First-principles data

Formula	Symmetry	Functional	Reflectivity at 589 nm [%]	Index of refraction at 589 nm	k at 589 nm	Index of refraction at 193 nm	k at 193 nm
Y3PdCd2	P4/mmm	PBEsol	48.63	2.186	2.622	1.027	2.038